{"formula": "ordered Cs0.75Rb0.25Br", "sg": "Im-3m, #229", "case": "constrained to the Cs3RbCl4 lattice", "xc": "PBEsol", "remark": "without LO-TO splitting", "ω_max(Γ) [1/cm]": 118}